Computed values

InGa4AsSb4 [Imm2] by r²SCAN => harmonic mean of the directional hole effective masses 0.053 m_0